At the r2SCAN level, monoclinic W$_{2}$Rh$_{4}$Pt$_{3}$ (space group C2/m) shows a states at Fermi level with spin-orbit coupling of 0.86 per eV per atom and a cohesive energy with spin-orbit coupling of 5.95 eV/atom.
At the r2SCAN+rVV10 level, Tl4OIF (space group P21/m) shows a mean Bader basin volume (Tl) of 31.8 Å³, a mean Bader basin volume (O) of 15.5 Å³, a mean Bader basin volume (I) of 44.8 Å³ and a mean Bader basin volume (F) of 15.8 Å³.
At the r2SCAN level, rhombohedral NaPtO$_{3}$ (space group R$\bar{3}$) shows a theoretical band gap with spin-orbit coupling of 0.00 eV.
At the r2SCAN level, tetragonal Ba$_{4}$Bi$_{3}$O$_{10}$ (space group I4/mmm) shows a states at the Fermi level of 0.15 per eV per atom.
At the r2SCAN+rVV10 level, C4H4N6O7 (space group P-1) shows an electron density of states mass of 9.8 m_e, an effective density of conduction states at 300 K of 7.7e+20 per cm³, a distance to the next conduction band of 0.00 eV, a hole density of states mass of 20 m_e, an effective density of valence states at 300 K of 2.3e+21 per cm³ and a distance to the next valence band of 0.01 eV.
According to r2SCAN+U, monoclinic Sr$_{5}$Ca$_{3}$Mn$_{7}$TiO$_{24}$ (space group Cm) has a mean Bader charge (Sr) of 1.61 e, a mean Bader charge (Ca) of 1.63 e, a mean Bader charge (Mn) of 2.02 e, a mean Bader charge (Ti) of 2.36 e and a mean Bader charge (O) of -1.23 e.
At the r2SCAN level, orthorhombic Fe$_{3}$Ni$_{3}$Ga$_{2}$ (space group Pmmm) shows a magnetic moment of 0.00 μB/atom.
According to r2SCAN, orthorhombic HfTaMn (space group Imma) (remark: metallic, and in good metals electrons carry most of the heat) has a bulk over shear modulus of 2.04, a longitudinal sound speed of 4.02 km/s, a transverse sound speed of 2.19 km/s, a mean sound speed of 2.44 km/s, a Debye temperature of 281 K and a minimum lattice thermal conductivity of 0.70 W/(m K).
At the r2SCAN+rVV10 level, triclinic C$_{14}$H$_{16}$F$_{2}$N$_{2}$O$_{3}$ (space group P$\bar{1}$) shows a volume of 8.8 Å³/atom.
According to r2SCAN, monoclinic Cr$_{2}$Sb$_{3}$ (space group C2/m) has a theoretical band gap with spin-orbit coupling of 0.00 eV.
At the r2SCAN shifted to the HSE06 gap+SOC level, monoclinic NaPb$_{2}$BiBr$_{8}$ (space group P2/m) shows a refractive index at long wavelengths of 2.24, an electronic permittivity of 5.03, a refractive index at 589 nm of 2.49, a birefringence at long wavelengths of 0.018, a birefringence at 589 nm of 0.089 and an onset of direct absorption at 1 per μm of 2.45 eV.
According to HSE06, orthorhombic K$_{2}$BaCu(NO$_{2}$)$_{6}$ (potassium barium hexanitrocuprate(II)) (space group Fmmm) has a theoretical least direct gap of 2.74 eV.
At the r2SCAN+U level, monoclinic Ag$_{5}$Cu$_{3}$HP$_{4}$O$_{16}$ (space group C2/c) shows an other spins edge below the valence band top of 0.09 eV and an other spins edge above the conduction band bottom of 0.37 eV.
According to r2SCAN+rVV10, Ta2NiS6 (space group C2/m) has a reflectance (450 nm) of 34 %, a reflectance (550 nm) of 33 %, a reflectance (633 nm) of 32 % and a reflectance (650 nm) of 32 %.
At the r2SCAN level, monoclinic Ti$_{2}$PdAu$_{6}$ (space group C2/m) shows a formation energy of -0.33 eV/atom.
According to r2SCAN, tetragonal Pt$_{9}$AuAl$_{2}$ (space group P4/mmm) has an interband ε2 (3 eV) of 12 and an interband ε2 (5 eV) of 5.5.